Calculated properties

TaVPdAu [P4mm] by r2SCAN → calculated E_gap with SO coupling 0.00 eV
LiCmF4 [I41/a] by r2SCAN → calculated E_gap with SO coupling 3.99 eV